Formula; System; Functional; Remark; Maximum energy along the proposed reaction path, relative to the gas-phase reactant [eV]
the reaction Si3H8* → SiH3SiH2* + SiH3* on Si-terminated NiSi2(111) precovered with 8.7 Cl per nm²; 1.15 nm² cell; RPBE//rev-vdW-DF2; "the surface itself rearranges; no saddle, and the path may rise further; the top lies below the separated reactants or products"; 2.94